Computed values

Compound & Symmetry & System & Functional & Result \\
\hline
Ba3NTe & P63/mmc & - & r2SCAN+rVV10 & ρ_calc 5.84 g/cm3; formation energy ΔE_cp relative to the most competing phases 73 meV/atom; cohesive energy (E_coh) 3.96 eV/atom; N(E_F) 0.73 per eV per atom \\
CaPbSe2 & I41/amd & carriers: both & HSE06 with spin-orbit coupling where it matters & electron effective mass m* 0.23 m_e \\
corundum-type V2O3(0001) surface & - & - & r2SCAN & surface energy 1.6 J/m^2 \\
Cs3InBi2 & Ibam & - & r2SCAN+rVV10 & computed minimum direct band gap 0.48 eV \\
Sn13O24 & P42/m & - & r2SCAN & ρ_calc 6.73 g/cm3; formation energy ΔE_cp relative to the most competing phases 17 meV/atom; cohesive energy (E_coh) 4.79 eV/atom \\
LaYSb2Se6 & P21/c & (10-1) surface & r2SCAN & surface energy 0.4 J/m^2 \\
Li3BaYCd2Sb4(01-12) surface & P3m1 & - & r2SCAN & surface energy 0.4 J/m^2 \\
LiZr2Rh2CuSn2 & R3m & - & r2SCAN+rVV10 & formation enthalpy -0.7 eV/atom \\
IrPt3Cu4As & Amm2 & - & r2SCAN & modulus of rigidity 53 GPa; E 146 GPa \\
HfTaN2 & Pbcm & - & anisotropic Eliashberg theory in r2SCAN & r2SCAN superconducting critical temperature from the anisotropic Eliashberg equations 1.1 K \\
CaLaAgSeS2 & Pnma & - & r2SCAN with the gap of HSE06, with independent particles & thin-film extinction coefficient (k) at λ = 248 nm 1.55; thin-film refractive index (n) at λ = 248 nm 2.80 \\
Li4Al20O31 & P1 & - & r2SCAN & modulus of rigidity 129 GPa; E 320 GPa \\